(010) B2NbRu surface (space group #26) / PBEsol / workfunction: 4.90 eV
(100) cubic CTi2 surface / r²SCAN / workfunction: 3.80 eV
(331) CuFeSc2 surface (space group #225) / r²SCAN / workfunction: 3.51 eV
(011) C2Mo2Ti surface (space group #63) / r²SCAN / workfunction: 3.83 eV
VB3 (space group R-3m), (01-12) surface / r²SCAN / workfunction: 5.10 eV
(40-3) NiSe6V2 surface (space group #12), spin polarization neglected / r²SCAN / workfunction: 5.38 eV
(011) BTaW2 surface (space group #63) / r²SCAN / workfunction: 4.87 eV
KBaNb2O6 (space group Fm-3m), (211) surface / r²SCAN / workfunction: 3.08 eV
(201) CoHoSi surface (space group #62) / r²SCAN / workfunction: 3.68 eV
(210) MnP-type PW surface / r²SCAN / workfunction: 4.52 eV
(11-1) Ni14O15 surface (space group #12) / r²SCAN / workfunction: 4.99 eV
(102) CoFeGe2 surface (space group #4) / r²SCAN / workfunction: 4.42 eV
NbCuSi (space group Pnma), (112) surface / r²SCAN / workfunction: 4.67 eV
(0001) C2Sc2V surface (space group #164) / r²SCAN / workfunction: 4.39 eV
(111) Ba3GaO5 surface (space group #140) / r²SCAN / workfunction: 3.73 eV
(061) Co5Ni7 surface (space group #65) / r²SCAN / workfunction: 4.98 eV
(001) Al3Re5 surface (space group #129) / r²SCAN / workfunction: 2.71 eV
MgTa2N3 (space group P63/mcm), (21-30) surface / r²SCAN / workfunction: 3.40 eV
(11-20) LaS surface (space group #194) / r²SCAN / workfunction: 2.13 eV; vs experiment: LaS (phase not stated): work function = 4.15 eV (1700 K, thermionic emission)
(010) BNV2 surface (space group #63) / r²SCAN / workfunction: 3.49 eV
(11-23) C6Nb surface (space group #166) / r²SCAN / workfunction: 3.80 eV
Ta4PtP (space group P4/mcc), (110) surface / r²SCAN / workfunction: 4.33 eV
(211) IrK2O6V surface (space group #225) / r²SCAN / workfunction: 4.82 eV
(110) Ge2Ni surface (space group #225), spin polarization neglected / r²SCAN / workfunction: 4.67 eV
(01-15) AlBiSe2 surface (space group #166) / r²SCAN+rVV10 / workfunction: 4.86 eV
Co3Pt (space group Pm-3m), (221) surface / r²SCAN / workfunction: 4.76 eV
(211) Ga2LiNb surface (space group #123) / PBEsol / workfunction: 3.93 eV
(201) B2NbTa2 surface (space group #127) / r²SCAN / workfunction: 4.34 eV
(211) F2O4TaV2 surface (space group #136) / r²SCAN / workfunction: 4.35 eV
(100) IrLuSi3 surface (space group #107) / r²SCAN / workfunction: 4.41 eV
MoZnGa3 (space group R-3m), (10-11) surface / r²SCAN / workfunction: 4.34 eV
(310) IrMo3 surface (space group #223) / PBEsol / workfunction: 4.51 eV